First-principles data

With HSE06 ΔSCF on r2SCAN+rVV10 geometries, we obtain for a surface O atom (bonded to 3 Hf; 3.9 Å below the adsorbate-free surface's top heavy atom) beside intact adsorbed Ta(NMe2)5 on non-crystalline HfO2 carrying 6.7 OH per nm² of surface (coverage 0.84 per nm²) (remark: its lab check passed, but had no case like this; one small patch, and a learned potential made the glass; a bond of the surface opens) an O 1s binding energy (referenced to the vacuum level of the adsorbate-free surface, calibrated to one measured line) of 534.26 eV and an O 1s binding energy shift relative to the substrate peak of -0.09 eV.

Calculations on a surface O atom (bonded to Si, and to Zn of the adsorbate; 0.4 Å below the adsorbate-free surface's top heavy atom) beside the adsorbed product of the step O-ZnCl* + Sb(SiMe3)3 → O-Zn(Sb(SiMe3)2)* + SiMe3Cl (earlier: ZnCl2 binds at O-H and loses Cl as HCl) on OH-terminated α-cristobalite SiO2(101) bearing 4.9 single Si–OH groups per square nanometer (coverage 0.61 per nm²) with PBEsol ΔSCF on r2SCAN+rVV10 geometries (remark: its lab check passed, but had no case like this; the product may have lower forms; less sure, as electrons probably drifted into a level that the hole pulls down) yield an O 1s binding energy (referenced to the vacuum level of the adsorbate-free surface, calibrated to one measured line) of 536.31 eV and an O 1s binding energy shift relative to the substrate peak of -1.63 eV.